- pristine (10-10) face of AlN, ordered monolayer of the phosphonic acid C11H25O3P (R-PO(OH)2 → RPO3H* + H*, R = undecyl, H* on a surface anion), Γ = 3.24 molecules nm⁻², 1/cell: BEEF-vdW on rev-vdW-DF2 geometries (remark: this kind of calculation missed its lab check; such changes were mostly too negative; protons moved, so the layer isn't quite the equation's product) change in work function on coating (the step in the vacuum level, with no band bending) 0.88 eV
- bare wurtzite ZnO(10-10), ordered monolayer of the amine C10H6F17N (R-NH2 → RNH2*, R = 1H,1H,2H,2H-perfluorodecyl), Γ = 2.39 molecules nm⁻², 2/cell: BEEF-vdW on rev-vdW-DF2 geometries (remark: this kind of calculation missed its lab check; such changes were mostly too negative) change in work function on coating (the step in the vacuum level, with no band bending) -1.13 eV
- monoclinic ZrO2(-111) hydroxylated to 4.5 bridging OH nm⁻², ordered monolayer of the silanetriol C18H40O3Si (O-H* + R-Si(OH)3 → O-Si(OH)2R* + H2O, R = octadecyl), Γ = 2.25 molecules nm⁻², 1/cell: r2SCAN+rVV10 on rev-vdW-DF2 geometries (remark: this kind of calculation missed its lab check; such changes were mostly too negative; the silanes aren't cross-linked; protons moved, so the layer isn't quite the equation's product; includes a rearrangement of the surface) change in work function on coating (the step in the vacuum level, with no band bending) -0.61 eV
- adsorbate-free Ni(111) surface, ordered monolayer of the alkyne C12H5F17 (R-C≡CH → RCC* + ½ H2, R = 1H,1H,2H,2H-perfluorodecyl), Γ = 2.4 molecules nm⁻², 1/cell: rev-vdW-DF2 (remark: this kind of calculation missed its lab check; such changes were mostly too negative) change in work function on coating -0.81 eV
- clean (1-102) facet of α-phase Al2O3, ordered monolayer of the amine C10H6F17N (R-NH2 → RNH2*, R = 1H,1H,2H,2H-perfluorodecyl), Γ = 2.74 molecules nm⁻², 2/cell: optB88-vdW on rev-vdW-DF2 geometries (remark: this kind of calculation missed its lab check; such changes were mostly too negative) change in work function on coating (the step in the vacuum level, with no band bending) -1.42 eV
- adsorbate-free Ru(0001) surface, ordered monolayer of the amine C18H39N (R-NH2 → RNH2*, R = octadecyl), Γ = 4.54 molecules nm⁻², 2/cell: r2SCAN+rVV10 on rev-vdW-DF2 geometries (remark: this kind of calculation missed its lab check; such changes were mostly too negative) change in work function on coating -3.09 eV
- bare Cu(110), ordered monolayer of the phosphonic acid C6H7O3P (R-PO(OH)2 → RPO3H* + ½ H2, R = phenyl), 4.46 molecules per nm², 2 per cell: rev-vdW-DF2 (remark: this kind of calculation missed its lab check; such changes were mostly too negative; a thicker slab binds a little more weakly; a proton has passed between the heads, so the equation gives their average form) change in work function on coating -1.32 eV
- unpassivated (001) face of β-Mo2N, ordered monolayer of the amine C18H39N (R-NH2 → RNH2*, R = octadecyl), Γ = 5.54 molecules nm⁻², 1/cell: BEEF-vdW on rev-vdW-DF2 geometries (remark: this kind of calculation missed its lab check; r2SCAN+rVV10's magnetism here may be an artefact; such changes were mostly too negative; its size may be too small, as electrons can leak through the layer) change in work function on coating -2.20 eV
- adsorbate-free Rh(111) surface, ordered monolayer of the thiol C7H8S (R-SH → RS* + ½ H2, R = benzyl), Γ = 3.22 molecules nm⁻², 1/cell: BEEF-vdW on rev-vdW-DF2 geometries (remark: this kind of calculation missed its lab check; such changes were mostly too negative) change in work function on coating -1.22 eV
- adsorbate-free Ir(111) surface, ordered monolayer of the carboxylic acid C7H6O2 (R-COOH → RCOO* + ½ H2, R = phenyl), Γ = 5.24 molecules nm⁻², 2/cell: BEEF-vdW on rev-vdW-DF2 geometries (remark: this kind of calculation missed its lab check; such changes were mostly too negative) change in work function on coating -2.32 eV
- hydroxylated rutile SnO2(110), with 4.7 terminal OH and 4.7 bridging OH per nm², ordered monolayer of the aminosilane C22H49NSi (O-H* + R-SiMe2(NMe2) → O-SiMe2R* + HNMe2, R = octadecyl), Γ = 3.11 molecules nm⁻², 2/cell: rev-vdW-DF2 (remark: this kind of calculation missed its lab check; sensitive to the slab's thickness; such changes were mostly too negative) change in work function on coating (the step in the vacuum level, with no band bending) -0.46 eV
- bare NiAl(110), ordered monolayer of the alkyne C8H6 (R-C≡CH → RCC* + ½ H2, R = phenyl), 3.46 molecules per nm², 2 per cell: optB88-vdW on rev-vdW-DF2 geometries (remark: this kind of calculation missed its lab check; such changes were mostly too negative; noisy by about 0.05 eV) change in work function on coating -1.50 eV